Simulation summary

| crystal | case | functional | remark | result |
|---|---|---|---|---|
| bare RuAl (110) substrate | surface Ru atom (bonded to 6 Al and 4 Ru, and to C and Co of the adsorbate; level with the adsorbate-free surface's top heavy atom) beside intact adsorbed dicobalt hexacarbonyl tert-butylacetylene, coverage 1.00 per nm² | PBEsol ΔSCF on r²SCAN+rVV10 geometries | its lab check passed, but had no case like this; partly dissociated, with a bond stretched by over 18%; its calibration, in a metal, may not carry over; at best metastable, as a reacted form is lower | core-level Ru 3d5/2 binding energy (from the Fermi level, calibrated to one measured line) 278.96 eV |
| Si(100)-(2×1), with one F on each dimer atom | Ru atom (in O2Ru; bonded to 2 O, and to 2 Si of the surface) of reacted RuO4 (split into O2Ru (on Si) and 2 × O (on Si)), coverage 0.85 per nm² | PBEsol ΔSCF on r²SCAN+rVV10 geometries | its lab check passed, but had no case like this; its calibration, in a metal, may not carry over; other products may be lower; less sure, as electrons probably drifted into a level that the hole pulls down; less sure for a transition metal in a compound | core-level Ru 3d5/2 binding energy (from the vacuum level of the adsorbate-free surface, calibrated to one measured line) 287.82 eV |
| clean (0001) surface of ruthenium | surface Ru atom (bonded to 9 Ru, and to Cl and Al of the adsorbate; level with the adsorbate-free surface's top heavy atom; one of 2 alike) beside intact adsorbed AlMeCl2, coverage 0.99 per nm² | RPBE ΔSCF on r²SCAN+rVV10 geometries | its lab check passed, but had no case like this; at best metastable, as a reacted form is lower | core-level Ru 3d5/2 binding energy (from the Fermi level, calibrated to one measured line) 279.79 eV; core-level Ru 3d5/2 binding-energy shift (relative to the substrate's own line) -0.21 eV |
| amorphous Si3N4 with 4.3 NH2 and 4.3 NH per nm² | Ru atom (in a molecule with no bond to the surface; bonded to 10 C) of intact adsorbed Ru(EtCp)2, coverage 0.86 per nm² | r²SCAN ΔSCF on r²SCAN+rVV10 geometries | its lab check passed, but had no case like this; one small patch, and a learned potential made the glass; the surface is metastable, as it has a lower form; its calibration, in a metal, may not carry over; less sure for a transition metal in a compound | core-level Ru 3d5/2 binding energy (from the vacuum level of the adsorbate-free surface, calibrated to one measured line) 284.61 eV |